Computed values

- α-quartz SiO2 (P3221, trigonal), C–Al defect pair (CSi–AlSi), charge 0, spin 1/2, about C1 symmetry, nucleus: Si with 4 O at 1.60 to 1.66 Å, 1.66 Å from the atom with the most spin: PBEsol on HSE06 geometries net spin on the atom (in its Voronoi cell) -0.006 electrons